formula, symmetry, case, method, surface energy σ [J m⁻²]
Pd3 Ta1, Pmmn, "(100) face, slab thickness = 11.3 Å", PET-OMAD-S (machine-learned potential), 1.95